{"formula": "CoAl6 intermetallic", "sg": "I4/mmm", "xc": "DFT-PBEsol", "volume per atom [Å³/atom]": 14.8}